Computed values

Within r2SCAN+rVV10, I6Ni2Pd [P-31m, trigonal] is found to have a D_calc of 6.13 g/cm3, an E_compound − E_competing phases of 32 meV/atom and a cohesive energy of the solid of 2.84 eV/atom. H2O2SZr [P4mm, tetragonal] was studied in r2SCAN+rVV10, where its D_calc equals 3.76 g/cm3, its E_compound − E_competing phases equals 241 meV/atom and its cohesive energy of the solid equals 4.99 eV/atom.